First-principles data

## CsCl-type AlRu, (110)-plane biaxial strain: -1%
DFT-LDA results
near-Fermi-level density of states (DOS, window half-width ≈ 0.2 eV): 0.743 states/eV per atom
average Fermi velocity: 5.877 10⁵ m/s
polarization-averaged intraband plasma energy: 8.082 eV
ρ × λ (directional average): 5.434 10⁻¹⁶ Ω m²
E(ε) − E(0): 3.798 meV atom⁻¹
mean biaxial stress (tension positive): -4.689 GPa

## C40 VSi₂, uniaxial [11-20] strain of -1.2%
r²SCAN results
near-Fermi-level density of states (DOS, window half-width ≈ 0.2 eV): 0.552 states/eV per atom
E(ε) − E(0): 2.258 meV atom⁻¹
stress along the uniaxial loading direction (positive for tension): -4.804 GPa